DFT results

Within r²SCAN, TiTaW6 (P4/mmm) is found to have a 3d orbital population per Ti atom (occupied states) of 2.9, a band center ε_3d − EF of occupied Ti states of -1.57 eV, a 5d orbital population per Ta atom (occupied states) of 4.1, a band center ε_5d − EF of occupied Ta states of -2.40 eV, a 5d orbital population per W atom (occupied states) of 5.0 and a band center ε_5d − EF of occupied W states of -2.40 eV.
Within r2SCAN+rVV10, In2Pa2Se5 (Cmce) is found to have a 4p orbital population per Se atom (occupied states) of 4.3 and a barycentre of the filled part of the Se 4p band referenced to the valence band edge Ev of -3.41 eV.
Within r²SCAN, Nb2CoIr5 (Amm2) is found to have a 4d orbital population per Nb atom (occupied states) of 4.2, a band center ε_4d − EF of occupied Nb states of -3.31 eV, a 3d orbital population per Co atom (occupied states) of 7.7, a band center ε_3d − EF of occupied Co states of -2.30 eV, a 5d orbital population per Ir atom (occupied states) of 7.9 and a band center ε_5d − EF of occupied Ir states of -3.54 eV.
SrLaAl3O7 (Cmm2) was studied in r²SCAN, where its 5d orbital population per La atom (occupied states) equals 1.1, its barycentre of the filled part of the La 5d band referenced to the valence band edge Ev equals -2.00 eV, its 4f orbital population per La atom (occupied states) equals 0.2, its barycentre of the filled part of the La 4f band referenced to the valence band edge Ev equals -1.19 eV, its 3p orbital population per Al atom (occupied states) equals 0.7 and its barycentre of the filled part of the Al 3p band referenced to the valence band edge Ev equals -2.74 eV.
Within r²SCAN, Zn2BeO3 (Imm2) is found to have a 3d orbital population per Zn atom (occupied states) of 9.9, a barycentre of the filled part of the Zn 3d band referenced to the valence band edge Ev of -4.66 eV, a 2p orbital population per O atom (occupied states) of 5.2 and a barycentre of the filled part of the O 2p band referenced to the valence band edge Ev of -3.12 eV.
Within r²SCAN, Zr4AlC2Bi (P-6m2) is found to have a 4d orbital population per Zr atom (occupied states) of 2.9, a band center ε_4d − EF of occupied Zr states of -2.66 eV, a 3p orbital population per Al atom (occupied states) of 2.2, a band center ε_3p − EF of occupied Al states of -1.94 eV, a 2p orbital population per C atom (occupied states) of 3.3 and a band center ε_2p − EF of occupied C states of -3.39 eV.
Ba3InRh2O9 (P63/mmc) was studied in r²SCAN, where its 4d orbital population per Rh atom (occupied states) equals 6.8, its barycentre of the filled part of the Rh 4d band referenced to the valence band edge Ev equals -3.95 eV, its 2p orbital population per O atom (occupied states) equals 5.0 and its barycentre of the filled part of the O 2p band referenced to the valence band edge Ev equals -2.91 eV.
Within r²SCAN, KRh2O4 (Pm) is found to have a 3p orbital population per K atom (occupied states) of 6.0, a band center ε_3p − EF of occupied K states of -13.49 eV, a 4d orbital population per Rh atom (occupied states) of 7.2, a band center ε_4d − EF of occupied Rh states of -2.69 eV, a 2p orbital population per O atom (occupied states) of 4.9 and a band center ε_2p − EF of occupied O states of -4.17 eV.
Within r²SCAN, TiTaCrCo (F-43m) is found to have a 3d orbital population per Ti atom (occupied states) of 2.9, a band center ε_3d − EF of occupied Ti states of -1.96 eV, a 5d orbital population per Ta atom (occupied states) of 4.1, a band center ε_5d − EF of occupied Ta states of -2.49 eV, a 3d orbital population per Cr atom (occupied states) of 5.4 and a band center ε_3d − EF of occupied Cr states of -1.34 eV.
Within r2SCAN+U, CsCeIn2Br6 (R3) is found to have a 5p orbital population per Cs atom (occupied states) of 6.0, a barycentre of the filled part of the Cs 5p band referenced to the valence band edge Ev of -7.89 eV, a 5d orbital population per Ce atom (occupied states) of 1.6, a 4f orbital population per Ce atom (occupied states) of 1.2, a barycentre of the filled part of the Ce 4f band referenced to the valence band edge Ev of -0.17 eV and a 5s orbital population per In atom (occupied states) of 1.9.
Within r²SCAN, ZnRhTeO6 (P-31c) is found to have a 5p orbital population per Te atom (occupied states) of 1.2, a band center ε_5p − EF of occupied Te states of -6.44 eV, a 2p orbital population per O atom (occupied states) of 5.0 and a band center ε_2p − EF of occupied O states of -3.76 eV.
Within r²SCAN, TaNb6Ru5 (Cmmm) is found to have a 5d orbital population per Ta atom (occupied states) of 4.2, a band center ε_5d − EF of occupied Ta states of -2.39 eV, a 4d orbital population per Nb atom (occupied states) of 4.1, a band center ε_4d − EF of occupied Nb states of -3.23 eV, a 4d orbital population per Ru atom (occupied states) of 7.2 and a band center ε_4d − EF of occupied Ru states of -3.45 eV.
C13H8N2OTe (C2) was studied in r2SCAN+rVV10, where its 2p orbital population per C atom (occupied states) equals 2.7, its barycentre of the filled part of the C 2p band referenced to the valence band edge Ev equals -4.96 eV, its 1s orbital population per H atom (occupied states) equals 0.7, its barycentre of the filled part of the H 1s band referenced to the valence band edge Ev equals -5.91 eV, its 2p orbital population per O atom (occupied states) equals 4.6 and its barycentre of the filled part of the O 2p band referenced to the valence band edge Ev equals -3.36 eV.
L21 TiMnCo2 was studied in r²SCAN, where its 3d orbital population per Ti atom (occupied states) equals 2.9, its band center ε_3d − EF of occupied Ti states equals -2.44 eV, its 3d orbital population per Mn atom (occupied states) equals 5.7, its band center ε_3d − EF of occupied Mn states equals -2.47 eV, its 3d orbital population per Co atom (occupied states) equals 7.8 and its band center ε_3d − EF of occupied Co states equals -2.22 eV.
Ru2ZnSi (Cmcm) was studied in r²SCAN, where its 4d orbital population per Ru atom (occupied states) equals 7.6, its band center ε_4d − EF of occupied Ru states equals -2.65 eV, its 3d orbital population per Zn atom (occupied states) equals 9.9, its band center ε_3d − EF of occupied Zn states equals -7.26 eV, its 3p orbital population per Si atom (occupied states) equals 2.6 and its band center ε_3p − EF of occupied Si states equals -4.55 eV.
Within r2SCAN+U, La3MoO6 (R-3) is found to have a 5d orbital population per La atom (occupied states) of 1.2, a barycentre of the filled part of the La 5d band referenced to the valence band edge Ev of -3.44 eV, a 4f orbital population per La atom (occupied states) of 0.2, a barycentre of the filled part of the La 4f band referenced to the valence band edge Ev of -2.59 eV, a 4d orbital population per Mo atom (occupied states) of 4.0 and a barycentre of the filled part of the Mo 4d band referenced to the valence band edge Ev of -2.53 eV.
Within r²SCAN, YCoIn5 (P4/mmm) is found to have a 5p orbital population per In atom (occupied states) of 2.0 and a band center ε_5p − EF of occupied In states of -3.41 eV.
Within r2SCAN+rVV10, Rb2MnCr2Se6 (C2/m) is found to have a 4p orbital population per Rb atom (occupied states) of 6.0, a barycentre of the filled part of the Rb 4p band referenced to the valence band edge Ev of -11.67 eV, a 3d orbital population per Mn atom (occupied states) of 5.3, a barycentre of the filled part of the Mn 3d band referenced to the valence band edge Ev of -3.58 eV, a 3d orbital population per Cr atom (occupied states) of 4.7 and a barycentre of the filled part of the Cr 3d band referenced to the valence band edge Ev of -2.16 eV.
CaMg2Si2 (I4/mmm) was studied in r²SCAN, where its 3p orbital population per Si atom (occupied states) equals 4.1 and its band center ε_3p − EF of occupied Si states equals -2.90 eV.
Within r²SCAN, LaNi4Au (F-43m) is found to have a 5d orbital population per La atom (occupied states) of 2.8, a band center ε_5d − EF of occupied La states of -2.73 eV, a 4f orbital population per La atom (occupied states) of 0.3, a band center ε_4f − EF of occupied La states of -1.82 eV, a 3d orbital population per Ni atom (occupied states) of 8.8 and a band center ε_3d − EF of occupied Ni states of -1.44 eV.
Within r²SCAN, Sc6Zn2CN (Fm-3m) is found to have a 2p orbital population per N atom (occupied states) of 4.3 and a band center ε_2p − EF of occupied N states of -4.11 eV.
Within r²SCAN, Ca2Ir4ZnSi3 (P-4m2) is found to have a 5d orbital population per Ir atom (occupied states) of 8.3, a band center ε_5d − EF of occupied Ir states of -3.21 eV, a 3d orbital population per Zn atom (occupied states) of 9.9, a band center ε_3d − EF of occupied Zn states of -7.49 eV, a 3p orbital population per Si atom (occupied states) of 3.0 and a band center ε_3p − EF of occupied Si states of -4.33 eV.
Within r2SCAN+rVV10, Cs2AgCuCl4 (Fddd) is found to have a 3p orbital population per Cl atom (occupied states) of 5.7 and a barycentre of the filled part of the Cl 3p band referenced to the valence band edge Ev of -3.55 eV.
Within r²SCAN, Y2Rh5InAl2 (P4/mbm) is found to have a 5p orbital population per In atom (occupied states) of 2.1, a band center ε_5p − EF of occupied In states of -2.80 eV, a 3p orbital population per Al atom (occupied states) of 2.0 and a band center ε_3p − EF of occupied Al states of -3.27 eV.